[rev-vdW-DF2//r2SCAN+rVV10] amorphous HfO₂ with 6.7 OH/nm², reaction [C4H4N]* + HfCp(NMe2)3 → NMe2* + [C4H4N]Hf(C5H5)(NMe2)2 (HfCp(NMe2)3 = (cyclopentadienyl)tris(dimethylamido)hafnium) at a full inhibitor layer of pyrrole (bound by pyrrole + OH* → C4H4N* + H2O; 3.3 per nm²), less one molecule per cell,, 1.19 nm² cell (remark: not checked against measurements; one patch of a glass that a learned potential made): ΔE, separated reactants → adsorbed products = -1.07 eV, energy of the separated products relative to the separated reactants = -0.08 eV
[RPBE//rev-vdW-DF2] the reaction CH3CHCH2* → CH2CHCH2* + H* on Al/Ni-terminated NiAl(110) (remark: not checked against measurements): energy of reaction with all species adsorbed separately = 0.37 eV
[RPBE//rev-vdW-DF2] reaction Co(CH₂CHCH₂)* → Co* + CH₂CHCH₂* on Al/Co-terminated CoAl(110) (remark: this method puts whole depositions too far uphill; the program warned about an electronic state; may include the slab's own magnetism): energy of reaction with all species adsorbed separately = 0.22 eV
[RPBE//rev-vdW-DF2] reaction Mo(PhEt)* + O* → Mo* + cyclo[C(CH2CH3)(O)CHCHCHCHCH]* on Mo(110), PhEt: ethylbenzene (remark: this method puts whole depositions too far uphill): energy of reaction with all species adsorbed separately = 1.74 eV
[rev-vdW-DF2] the reaction AlH3F* + RuF4* → RuHF4* + AlH2F* on Al-terminated RuAl(100) (remark: this method puts whole depositions too far uphill): energy of reaction with all species adsorbed separately = 0.85 eV
[RPBE//rev-vdW-DF2] reaction Al(acac)* → Al* + acac* on Al/Ir-terminated IrAl(110), acac: acetylacetonate (remark: this method puts whole depositions too far uphill): energy of reaction with all species adsorbed separately = 2.44 eV
[RPBE//rev-vdW-DF2] scission of surface-bound Ir(CH₂CHCH₂)₂(CH₂CCH₂) into surface-bound Ir(CH₂CHCH₂)₂ and CH₂CCH₂ on Ir(111) (remark: this method puts whole depositions too far uphill): energy of reaction with all species adsorbed separately = -0.45 eV
[r2SCAN+rVV10//rev-vdW-DF2] cyclo[CH(SiCl₃)CHCHCHCH](a) → cyclo[CH(SiCl₂)CHCHCHCH](a) + Cl(a) step on a TaSi₂(10-12) slab with Si termination (remark: not checked against measurements): energy of reaction with all species adsorbed separately = -0.95 eV